First-principles data

| compound | system | theory | remark | nuclear quadrupole coupling constant C_Q of ¹⁷O [MHz] |
|---|---|---|---|---|
| InGaZnO₄ in the amorphous phase | O atom (bonded to 1 In, 1 Ga and 2 Zn; 3.05 Å from the defect) at interstitial H (charge -1; as H on metal; nearest metals Zn at 1.6 Å, In at 1.9 Å, Zn at 2.6 Å, Ga at 3.0 Å and In at 3.3 Å) | HSE06 on r2SCAN geometries | such values missed their lab check; a learned potential made the glass; usually not the lowest form at this charge | -1.30 |